Calculated properties

Task: estimate the r2SCAN ΔSCF result for a Ga atom (neighbours O at 1.82, 1.87, 1.99, 2.01 and 2.03 Å; nearest metal In at 3.12 Å; 2.8 Å from the defect) at interstitial H (charge +1; as a hydroxyl; nearest metals Zn at 2.3 Å, In at 2.4 Å, Ga at 2.6 Å, In at 2.6 Å and Ga at 2.8 Å) in amorphous multicomponent oxide with In, Ga and Zn cations in a mole ratio of 1:2:1 (remark: not checked against measurements; a learned potential made the glass; without the cell's charged background, about 0.2 eV higher per unit of positive charge).
Answer: ΔE$_{B}$(Ga 2p) with respect to the pristine-film Ga average 0.10 eV

Q: What does r2SCAN ΔSCF give for a Ga atom (neighbours O at 1.86, 1.88, 1.95 and 2.17 Å; H at 1.67 Å; nearest metal Ga at 2.94 Å; 1.67 Å from the defect) at an O vacancy holding one H (charge -1; as H on metal; the missing O was bonded to 3 Ga; nearest metals Ga at 1.9 Å, Ga at 2.0 Å, Ga at 2.2 Å, Ga at 3.0 Å and Ga at 3.2 Å) in Ga$_{2}$O$_{3}$ (amorphous) (remark: not checked against measurements; a learned potential made the glass; metals trap two of the electrons; without the cell's charged background, about 0.2 eV higher per unit of positive charge)?
A: The ΔE$_{B}$(Ga 2p) with respect to the pristine-film Ga average is -0.34 eV.

Q: What does r2SCAN ΔSCF give for a Ga atom (with a share of the trapped electrons; neighbours O at 1.85, 1.85 and 2.03 Å; nearest metal Ga at 2.49 Å; 1.55 Å from the defect) at an O vacancy holding one H (charge -1; as H on metal; the missing O was bonded to 2 Ga and 1 Zn; nearest metals Ga at 1.5 Å, Ga at 1.5 Å, Zn at 2.0 Å, Zn at 3.8 Å and In at 3.8 Å) in amorphous InGaZnO4 (remark: not checked against measurements; a learned potential made the glass; metals trap two of the electrons, and in HSE06 such forms are almost never as stable as charge +1; without the cell's charged background, about 0.2 eV higher per unit of positive charge)?
A: The ΔE$_{B}$(Ga 2p) with respect to the pristine-film Ga average is -0.53 eV.

Q: What does r2SCAN ΔSCF give for a Ga atom (neighbours O at 1.86, 1.90 and 1.91 Å; H at 1.54 Å; nearest metal Zn at 3.09 Å; 1.54 Å from the defect) at interstitial H (charge -1; as H on metal; nearest metals Ga at 1.5 Å, Ga at 2.7 Å, Ga at 2.8 Å, Ga at 3.2 Å and Zn at 3.4 Å) in amorphous Ga-Zn-O with Ga:Zn = 5:1 (remark: not checked against measurements; a learned potential made the glass; usually not the lowest form at this charge; without the cell's charged background, about 0.2 eV higher per unit of positive charge)?
A: The ΔE$_{B}$(Ga 2p) with respect to the pristine-film Ga average is 0.15 eV.